DFT results

formula & system & method & remark & result \\
\hline
a free-standing (010) film of 8 cation layers cut from monoclinic (P21/c) ZrO2 & bare & r²SCAN+rVV10 & not checked against measurements & ECoN in cation layer 1 from the surface (mean of both sides) 5.2; ECoN in cation layer 2 from the surface (mean of both sides) 6.5; ECoN in cation layer 3 from the surface (mean of both sides) 6.6; ECoN in cation layer 4 from the surface (mean of both sides) 6.7 \\
a free-standing (011) film of 5 cation layers cut from polar orthorhombic (Pmn21) HfO2 & indexed on a 3.4 × 5.1 × 3.8 Å cell, with 2 H2O taken up on each face per 43 Å² cell, faces named by its polarization as cut & r²SCAN+rVV10 & not checked against measurements; the film left that phase as it relaxed, and what it became depends on the search & ECoN in cation layer 1 (numbered from the positive face of the polarization) 6.5; ECoN in cation layer 2 (numbered from the positive face of the polarization) 6.7; ECoN in cation layer 3 (numbered from the positive face of the polarization) 6.7; ECoN in cation layer 4 (numbered from the positive face of the polarization) 6.7; ECoN in cation layer 5 (numbered from the positive face of the polarization) 6.5 \\